DFT results

Crystal & Space group & Case & Method & Remark & Result \\
\hline
PtPdGeSi & Pm & -1% uniaxial strain along [100] & PET-OMat-S (machine-learned potential) & - & energy difference ΔE with respect to the unstrained lattice 0.413 meV atom⁻¹; uniaxial stress σ (positive in tension) -0.808 GPa \\
Hg2SeTe & R3m & +2% uniaxial strain along [0001] & PBE & - & energy difference ΔE with respect to the unstrained lattice 1.986 meV atom⁻¹; uniaxial stress σ (positive in tension) 1.014 GPa \\
C5Si & P3m1 & +0.75% biaxial strain in the (0001) plane & PET-OMat-S (machine-learned potential) & - & energy difference ΔE with respect to the unstrained lattice 1.777 meV atom⁻¹; mean in-plane stress σ∥ (positive = tensile) 5.144 GPa \\
Mn3FeSi4 & R3 & +3% shear strain between [0001] and [11-20] & SevenNet-l3i5 (machine-learned potential) & - & energy difference ΔE with respect to the unstrained lattice 2.304 meV atom⁻¹; shear stress σs 2.151 GPa \\
wurtzite GaAs & P63mc & +1% biaxial strain in the (10-10) plane & MACE-MPA-0 (machine-learned potential) & - & energy difference ΔE with respect to the unstrained lattice 1.819 meV atom⁻¹; mean in-plane stress σ∥ (positive = tensile) 1.207 GPa \\
TlBr & - & two-dimensional structure, +3.2% biaxial strain in its plane & PET-OMAD-S (machine-learned potential) & - & energy difference ΔE with respect to the unstrained lattice 9.546 meV atom⁻¹; average in-plane stress σ2D (+ tensile, − compressive) 0.852 N/m \\
Zn2STe & R3m & +1.6% biaxial strain in the (0001) plane & Stillinger-Weber (force field) & - & energy difference ΔE with respect to the unstrained lattice 7.370 meV atom⁻¹; mean in-plane stress σ∥ (positive = tensile) 2.891 GPa \\
CoNi2Cu3Sn2 & Pm & -1.5% uniaxial strain along [100] & MACE-MPA-0 (machine-learned potential) & - & energy difference ΔE with respect to the unstrained lattice 1.390 meV atom⁻¹; uniaxial stress σ (positive in tension) -2.200 GPa \\
ZnCdO2 & Cm & -2% biaxial strain in the (010) plane & PBE & - & energy difference ΔE with respect to the unstrained lattice 4.705 meV atom⁻¹; mean in-plane stress σ∥ (positive = tensile) -2.456 GPa \\
TiVO3 & R-3 & +1% biaxial strain in the (11-20) plane & PET-OMat-S (machine-learned potential) & - & energy difference ΔE with respect to the unstrained lattice 1.630 meV atom⁻¹; mean in-plane stress σ∥ (positive = tensile) 2.391 GPa \\
2H-WSe2 & - & -3% biaxial strain in the (0001) plane & r2SCAN+rVV10 & - & energy difference ΔE with respect to the unstrained lattice 30.02 meV atom⁻¹; mean in-plane stress σ∥ (positive = tensile) -8.097 GPa \\
AlPO4 & I-4 & -2.25% biaxial strain in the (001) plane, other dimensions held & PBEsol & - & energy difference ΔE with respect to the unstrained lattice 1.928 meV atom⁻¹; mean in-plane stress σ∥ (positive = tensile) -0.897 GPa \\
CdZn3SO3 & Pm & +1.5% biaxial strain in the (001) plane & r2SCAN & - & energy difference ΔE with respect to the unstrained lattice 2.444 meV atom⁻¹; mean in-plane stress σ∥ (positive = tensile) 1.731 GPa \\
body-centered tetragonal Sn & I4/mmm & +2.4% biaxial strain in the (110) plane, other dimensions held & PET-OMat-S (machine-learned potential) & - & energy difference ΔE with respect to the unstrained lattice 8.588 meV atom⁻¹; mean in-plane stress σ∥ (positive = tensile) 2.007 GPa \\
Li2O & Fm-3m & +1.6% biaxial strain in the (111) plane & rigid-ion Morse (force field) & - & energy difference ΔE with respect to the unstrained lattice 2.959 meV atom⁻¹; mean in-plane stress σ∥ (positive = tensile) 3.505 GPa \\
Cd2ZnS2Se & Imm2 & -0.8% biaxial strain in the (010) plane & PET-OMAD-S (machine-learned potential) & - & energy difference ΔE with respect to the unstrained lattice 0.962 meV atom⁻¹; mean in-plane stress σ∥ (positive = tensile) -0.786 GPa \\
Ge7Si3 & R3m & +4.5% uniaxial strain along [0001] & GFN1-xTB (tight binding) & - & energy difference ΔE with respect to the unstrained lattice 15.55 meV atom⁻¹; uniaxial stress σ (positive in tension) 4.526 GPa \\
BaSr2Ru3O9 & P4/mmm & -3% uniaxial strain along [100] & MACE-MPA-0 (machine-learned potential) & - & energy difference ΔE with respect to the unstrained lattice 5.058 meV atom⁻¹; uniaxial stress σ (positive in tension) -4.205 GPa \\
orthorhombic BaPbO3 & - & +0.8% biaxial strain in the (001) plane & PBEsol & - & energy difference ΔE with respect to the unstrained lattice 1.120 meV atom⁻¹; mean in-plane stress σ∥ (positive = tensile) 1.380 GPa \\
BaZrO3 & I4/mcm & -0.5% uniaxial strain along [001] & rigid-ion Morse (force field) & doubtful & energy difference ΔE with respect to the unstrained lattice 0.407 meV atom⁻¹; uniaxial stress σ (positive in tension) -1.780 GPa \\
TaNbC2 & R-3m & +3.6% biaxial strain in the (0001) plane, other dimensions held & MACE-MPA-0 (machine-learned potential) & - & energy difference ΔE with respect to the unstrained lattice 67.01 meV atom⁻¹; mean in-plane stress σ∥ (positive = tensile) 23.83 GPa \\
B2AsSb & P-4m2 & -2% biaxial strain in the (001) plane & LDA & - & energy difference ΔE with respect to the unstrained lattice 10.61 meV atom⁻¹; mean in-plane stress σ∥ (positive = tensile) -5.639 GPa \\
Ba2LaFe3O9 & P-3m1 & +2% uniaxial strain along [11-20], other dimensions held & PET-OMat-S (machine-learned potential) & - & energy difference ΔE with respect to the unstrained lattice 3.824 meV atom⁻¹; uniaxial stress σ (positive in tension) 4.700 GPa \\
Ga3AlAs4 & Pm & +2% biaxial strain in the (001) plane & PET-OMAD-S (machine-learned potential) & - & energy difference ΔE with respect to the unstrained lattice 8.352 meV atom⁻¹; mean in-plane stress σ∥ (positive = tensile) 2.815 GPa \\
WMo5 & P4/mmm & -2.4% uniaxial strain along [001], other dimensions held & EAM (force field) & - & energy difference ΔE with respect to the unstrained lattice 13.85 meV atom⁻¹; uniaxial stress σ (positive in tension) -11.81 GPa \\
C & R-3m & +1% uniaxial strain along [1-100], other dimensions held & rev-vdW-DF2 & - & energy difference ΔE with respect to the unstrained lattice 2.782 meV atom⁻¹; uniaxial stress σ (positive in tension) 10.02 GPa \\
In2GaAl5N8 & P3m1 & +0.8% biaxial strain in the (0001) plane & PET-MAD-S 1.6 (machine-learned potential) & - & energy difference ΔE with respect to the unstrained lattice 1.769 meV atom⁻¹; mean in-plane stress σ∥ (positive = tensile) 2.981 GPa \\
TaRu3 & Pm-3m & +1.5% uniaxial strain along [110] & LDA & doubtful: the k-mesh, or the interpolation on it, may be too coarse & energy difference ΔE with respect to the unstrained lattice 3.474 meV atom⁻¹; uniaxial stress σ (positive in tension) 5.726 GPa \\
IrNiSi2 & Pmn21 & +1.5% shear strain between [100] and [001] & MACE-MPA-0 (machine-learned potential) & - & energy difference ΔE with respect to the unstrained lattice 1.150 meV atom⁻¹; shear stress σs 1.824 GPa \\
hcp Ti & - & -0.8% biaxial strain in the (0001) plane & GFN1-xTB (tight binding) & - & energy difference ΔE with respect to the unstrained lattice 1.638 meV atom⁻¹; mean in-plane stress σ∥ (positive = tensile) -2.206 GPa \\
Ti3PtSi4 & P21/m & -1.2% uniaxial strain along [100] & PET-MAD-S 1.6 (machine-learned potential) & - & energy difference ΔE with respect to the unstrained lattice 0.578 meV atom⁻¹; uniaxial stress σ (positive in tension) -0.963 GPa \\
GeSi4 & R-3m & -0.5% biaxial strain in the (0001) plane & GFN1-xTB (tight binding) & - & energy difference ΔE with respect to the unstrained lattice 0.609 meV atom⁻¹; mean in-plane stress σ∥ (positive = tensile) -0.872 GPa \\